Calculated properties

| formula | symmetry | system | functional | remark | principal component of A(¹⁷O) with the smallest absolute value [MHz] | principal component of A(¹⁷O) with the second-largest magnitude [MHz] | oxygen-17 hyperfine interaction tensor eigenvalue farthest from zero [MHz] | A_iso^core(¹⁷O) [MHz] |
|---|---|---|---|---|---|---|---|---|
| corundum (Al2O3) | - | aluminum vacancy defect, charge +2, spin 3/2, about C1 symmetry, nucleus: O with 3 Al at 1.87 to 1.93 Å, with the most spin, mean of 2 alike | HSE06 | a lower, rearranged state exists; the state is in doubt | 23.9 | 24.3 | -98.7 | 34.4 |
| low quartz (SiO2) | - | hydrogen interstitial neighboring a nitrogen atom occupying an oxygen lattice site, charge -1, spin 1/2, about C1 symmetry, nucleus: O with 2 Si at 1.60 to 1.68 Å, 2.73 Å from the atom with the most spin | HSE06 | this charge is never the stable one | -111 | -112 | -149 | 7.93 |
| monoclinic HfO2 | P21/c | interstitial Ti, charge +1, spin 1/2, about Ci symmetry, nucleus: O with 4 Hf at 2.15 to 2.29 Å, 3.13 Å from the atom with the most spin, mean of 2 alike | HSE06 | - | -8.29 | -8.44 | -18.0 | 2.25 |